AuSiF$_6$ in P$\bar{1}$
functional: DFT (r2SCAN)
computed gap slope with log volume: -0.07 eV
computed least direct gap slope with log volume: -0.12 eV
log moment slope with log volume: 0.00

TeOF2 in P21
functional: DFT (r2SCAN)
computed gap slope with log volume: 1.30 eV
computed least direct gap slope with log volume: 1.30 eV

Bi$_2$OF$_4$ in C2/c
functional: DFT (r2SCAN)
computed gap slope with log volume: -1.17 eV
computed least direct gap slope with log volume: -0.87 eV

AgSO4·H2O in P-1
functional: DFT (r2SCAN)
computed gap slope with log volume: 0.39 eV
computed least direct gap slope with log volume: 0.84 eV
log moment slope with log volume: -0.03

Ge$_3$MoF$_9$ in Cc
functional: r2SCAN+U
computed gap slope with log volume: 0.67 eV
computed least direct gap slope with log volume: 0.75 eV
log moment slope with log volume: 0.01

Hg3O2(SO4) in P31
functional: DFT (r2SCAN)
computed gap slope with log volume: 0.97 eV
computed least direct gap slope with log volume: 3.98 eV

MnSn2F6 in C2/c
functional: r2SCAN+U
computed gap slope with log volume: 0.51 eV
computed least direct gap slope with log volume: -0.58 eV
log moment slope with log volume: 0.00